First-principles data

Crystal	Symmetry	Method	Result
TiNbCrIr	F-43m	r²SCAN	ε$_{2}$^inter(3 eV) 22; ε$_{2}$^inter(5 eV) 16
Ag$_{3}$NbS$_{4}$	Pmn2$_{1}$	r2SCAN shifted to the HSE06 gap	index of refraction for a-polarized light (589 nm) 3.21; index of refraction for b-polarized light (589 nm) 3.25; refractive index along the c axis at 589 nm 3.36
Rb$_{2}$FeSnBr$_{6}$	Immm	r2SCAN+U+rVV10	E above hull 52 meV atom⁻¹; ρ 4.13 g/cm3; E$_{form}$ (SOC) -1.275 eV atom⁻¹
Cs$_{2}$NaIrH$_{6}$	P-3m1	r²SCAN	effective hole mass parallel to the ab plane 12 m_e
CsCr(CO$_{3}$)$_{2}$	R-3	r2SCAN+U	E above hull 0.0 meV atom⁻¹; ρ 3.68 g/cm3
C$_{18}$H$_{30}$O$_{24}$Zn$_{3}$	C2	r2SCAN+rVV10	c-axis hole mass m$_{h}$,c 9.8 m_e; hole eff. mass (b direction) 37 m_e
Sr$_{2}$Rh$_{5}$Zn$_{5}$	Pmmm	r²SCAN	ε$_{2}$^inter(0.5 eV) 56; ε$_{2}$^inter(0.75 eV) 51; ε$_{2}$^inter(1 eV) 44; ε$_{2}$^inter(1.25 eV) 34; ε$_{2}$^inter(1.5 eV) 27; ε$_{2}$^inter(2 eV) 17
Sr2ZnGa3Al4	P-4m2	r²SCAN	unscreened free-carrier plasma energy ħω_p 4.12 eV; lowest principal unscreened plasma frequency 1.66 eV; energy of the lowest plasmon mode 12.96 eV; opaque-surface solar absorptance α$_{sol}$ 42 %; VLT (10 nm film) 15 %; width of the hyperbolic region 0.18 eV